Simulation summary

elementary step CHCHCCH* + O* → CHCCHC* + OH* on Rh(100) by r²SCAN+rVV10//rev-vdW-DF2 (remark: the same calculation in rev-vdW-DF2 missed its lab check) -> activation barrier with respect to the separately adsorbed reactants 1.30 eV
the reaction Ir(hfac)* + O* → Ir* + CF3C(O)2CHC(CF3)O* on Ir(100), hfac: hexafluoroacetylacetonate by RPBE//rev-vdW-DF2 (remark: only an estimate, as no saddle converged) -> activation barrier with respect to the separately adsorbed reactants 1.12 eV